TaCoGe (P-43m); LDA (remark: doubtful: the average over energy may be far from the value at the Fermi level itself, and can even change the other way); D(E) averaged from about 0.4 eV below to about 0.4 eV above E<sub>F</sub>: 0.589 states/eV per atom
Sr-Pt-Zn-In compound Sr<sub>2</sub>Pt<sub>4</sub>Zn<sub>3</sub>In (P-4m2), Sn<sub>In</sub> defect, on 1 of 4 sublattice sites; r2SCAN+D3(BJ)-ATM; D(E) averaged from about 0.4 eV below to about 0.4 eV above E<sub>F</sub>: 0.340 states/eV per atom
palladium silver germanide Pd<sub>12</sub>Ag<sub>3</sub>Ge (P4/mmm), neutral Ge<sub>Pd</sub> defect (site 1 of 5), calculated in a cell of 32 atoms; r2SCAN+SOC; D(E) averaged from about 0.4 eV below to about 0.4 eV above E<sub>F</sub>: 0.753 states/eV per atom
magnesium scandium oxide Mg<sub>3</sub>Sc<sub>6</sub>O (R-3m), neutral Sc<sub>Mg</sub> defect, calculated in a cell of 40 atoms; PBEsol; D(E) averaged from about 0.4 eV below to about 0.4 eV above E<sub>F</sub>: 1.301 states/eV per atom
LaNi2Al3 (P6/mmm), neutral Al vacancy, 36-atom cell; PBEsol; D(E) averaged from about 0.4 eV below to about 0.4 eV above E<sub>F</sub>: 0.660 states/eV per atom
trigonal Ta₂WCN₂ (P3m1), neutral v_N defect (next to 3 Ta and 3 W), supercell of 24 atoms; HISS; D(E) averaged from about 0.4 eV below to about 0.4 eV above E<sub>F</sub>: 0.195 states/eV per atom
Y-Sn-Bi compound Y<sub>8</sub>Sn<sub>5</sub>Bi (I-4), neutral Bi<sub>Y</sub> defect (site 1 of 2), calculated in a cell of 28 atoms; r2SCAN+SOC; D(E) averaged from about 0.4 eV below to about 0.4 eV above E<sub>F</sub>: 0.451 states/eV per atom
tantalum tungsten molybdenum sulfide TaWMo<sub>2</sub>S<sub>8</sub> (Pm); rev-vdW-DF2; D(E) averaged from about 0.4 eV below to about 0.4 eV above E<sub>F</sub>: 0.250 states/eV per atom
cobalt hafnium silicide Co<sub>2</sub>HfSi<sub>2</sub> (I4/mmm); BLYP; D(E) averaged from about 0.4 eV below to about 0.4 eV above E<sub>F</sub>: 0.548 states/eV per atom
SnGe11 (Pm), neutral Ge vacancy (site 9 of 11), 24-atom cell; PBEsol; D(E) averaged from about 0.4 eV below to about 0.4 eV above E<sub>F</sub>: 0.283 states/eV per atom
beta-NiAl, Ir<sub>Ni</sub> defect, on 1 of 16 sublattice sites; r²SCAN; D(E) averaged from about 0.4 eV below to about 0.4 eV above E<sub>F</sub>: 0.429 states/eV per atom
Ti-Rh-Zn compound Ti<sub>2</sub>Rh<sub>9</sub>Zn (P4/mmm); r2SCAN+D3(BJ)-ATM; D(E) averaged from about 0.4 eV below to about 0.4 eV above E<sub>F</sub>: 0.848 states/eV per atom
Mn3CoAl4 (P4/mmm); PBEsol; D(E) averaged from about 0.4 eV below to about 0.4 eV above E<sub>F</sub>: 0.550 states/eV per atom; DOS spin polarization near E<sub>F</sub>: -29.82 %; largest local magnetic moment (spin contribution): 2.248 μB
zirconium tantalum carbide ZrTa<sub>3</sub>C<sub>4</sub> (I4/mmm), neutral V<sub>Ta</sub> defect (site 2 of 2), calculated in a cell of 32 atoms; r²SCAN; D(E) averaged from about 0.4 eV below to about 0.4 eV above E<sub>F</sub>: 0.229 states/eV per atom
Y-Pt-Au compound Y<sub>3</sub>Pt<sub>2</sub>Au<sub>3</sub> (P31m), Zr<sub>Y</sub> defect, on 1 of 9 sublattice sites; optB88-vdW; D(E) averaged from about 0.4 eV below to about 0.4 eV above E<sub>F</sub>: 0.584 states/eV per atom
Ca2RuSi2 (C2/m), Ge substituting for Si (3-fold site), 1 in 12; vdW-DF3-opt1; D(E) averaged from about 0.4 eV below to about 0.4 eV above E<sub>F</sub>: 0.535 states/eV per atom